Calculated properties

The reaction Hf-O + H2O → Hf-OH + H-O of one molecule with one Hf-O bond in amorphous La2Hf2O7 (at one 2.27 Å bond picked as typical, with the attacked Hf bonded to 6 O, and the leaving O to 2 Hf and 2 La at angles of 90°, 97° and 171° to the bond, before the molecule comes) was studied in r2SCAN+rVV10 (remark: a learned potential made the glass), where its Bader charge of the attacked Hf equals 2.55 e and its Bader charge of the leaving O equals -1.36 e.